r2SCAN predicts that the lanthanum cobalt gallium germanide La₂Co₄GaGe₃ in P4̄m2, no. 115 has a NN Co–Ge separation of 2.43 angstrom, a NN Co–Ga separation of 2.44 angstrom and a NN La–Co separation of 3.18 angstrom.
r²SCAN+rVV10 predicts that La3InS6 in Cmc21 has an E_hull of 23 meV per atom, an energy of cohesion of 5.47 eV/atom and a calculated density of 4.50 g/cm³. Measurements on La3InS6 (La3InS6 type, P21212) find a density of 4.97 g/cm³ (directly measured density).
r2SCAN predicts that the palladium phosphide Pd₅P in C2/m, no. 12 has a formation energy from the elements of -0.34 eV/atom.
r2SCAN predicts that Bi6MgO4(PO4)4 in P-1 has a compression modulus of 70 GPa.
r²SCAN+rVV10 gives RbLiRuCl6 in P312 a principal component of the electric field gradient at the chlorine site of 17.7 ×10²¹ V/m², a Cl quadrupolar asymmetry parameter η_Q of 0.21, an absolute value of the nuclear quadrupole coupling constant of chlorine of 35.0 MHz and a highest NQR transition frequency for Cl of 17.6 MHz.
r²SCAN+U shifted to the HSE06 gap predicts that MgO₁₀P₂V₂ in P2₁/c, no. 14 has a RI at 589 nm (along b) of 1.79, a n (λ = 589 nm, E at 15° to a) of 1.83 and a principal refractive index at 589 nm (axis inclined 14° to c) of 2.04.
r²SCAN+rVV10 predicts that Rb2AuI8 in C2/m has a calculated band gap including spin-orbit coupling of 0.00 eV.
r²SCAN+rVV10 shifted to the HSE06 gap gives Ba2SmInTe5 in Cmc21 (remark: 4f levels left out) a calculated absorption onset relative to the band gap of 0.15 eV, a direct-transition absorption onset at α = 10 × 10⁴ cm⁻¹ of 2.58 eV, an α_direct at λ = 589 nm of 4.5 per μm and a theoretical maximum power conversion efficiency of a 0.5 μm thick solar cell from direct absorption of 27.9 %.